First-principles data

amorphous InGaZnO4 generated with a cooling rate of 270 K/ps, metal atom (of those within 4 Å) whose 1s level changes most at interstitial H (charge +1) by HSE06 ΔSCF on r2SCAN geometries (remark: not checked against measurements; a learned potential made the glass; without the cell's charged background, about 0.2 eV higher per unit of positive charge; some sites include a lasting rearrangement of the glass) -> highest Zn 2p core-level shift among 12 Zn sites, relative to the mean Zn 2p binding energy of the defect-free film 1.16 eV, mean Zn 2p core-level binding-energy shift over the 4 sites bonded to 3 O (relative to the Zn mean in the defect-free film) 0.65 eV, mean Zn 2p core-level binding-energy shift over the 7 sites bonded to 4 O (relative to the Zn mean in the defect-free film) 0.28 eV